Q: What does PBEsol give for Al$_2$SbAs (P$\bar{4}$m2) (3/3 superlattice)?
A: The volume is 25.9 Å³ per atom.

Task: estimate the PBEsol result for HgMg$_3$Te$_4$ (Amm2) (-1% [001] uniaxial strain).
Answer: lowest optical phonon at the zone centre (negative if imaginary) 23.45 cm⁻¹

Q: What does PET-OMAD-S (machine-learned potential) give for Zn2SeTe (R3m)?
A: The formation energy is -0.51 eV per atom.

Q: What does r2SCAN give for RuCuTi2 (Fm-3m) (on the lattice of RuCuAl2)?
A: The density of states within about 0.2 eV of the Fermi level is 0.673 states/eV per atom and the mean Fermi velocity is 3.707 10⁵ m/s.